Computed values

Q: What does r²SCAN ΔSCF on r²SCAN+rVV10 geometries give for a surface Al atom (bonded to F and 3 O, and to N of the adsorbate; 1.5 Å below the adsorbate-free surface's top heavy atom) beside intact adsorbed SiMe3(NMe2) on F-terminated amorphous Al₂O₃ (7.2 F nm⁻²) (at a coverage of 0.90/nm²) (remark: its lab check passed, but had no case like this; one small patch, and a learned potential made the glass; the surface is metastable, as it has a lower form; its calibration, in a metal, may not carry over; a bond of the surface opens)?
A: The core-level Al 2p3/2 binding energy (from the vacuum level of the adsorbate-free surface, calibrated to one measured line) is 81.72 eV.